First-principles data

As substituting for Si at the coincidence interface of B20 CoSi(001) with N-terminated TiN(111), most stable site, one solute atom per 1.15 nm², matched at 6:15 surface cells, rotated by 0°, TiN strained by 1.5% and -2.4%; r2SCAN (remark: an idealized interface, with no sites tried inside the TiN; r2SCAN probably overstates its magnetism; may not be fully relaxed; the host has moments that may be an artifact; the interface was relaxed in a higher electronic state); shortest As-Co distance from the solute: 2.24 Å; shortest As-Si distance from the solute: 2.69 Å; shortest As-N distance from the solute: 2.76 Å; Bader charge of the As solute: -0.12 e; Voronoi volume of the As solute: 12.0 Å³